According to r²SCAN, Bi1 C2 Cs1 O6 (#15) has an electron mass (at 2° from [10−1]) of 2.5 m_e, an electron mass (at 12° from [101]) of 3.2 m_e and an electron mass (along b) of 4.0 m_e.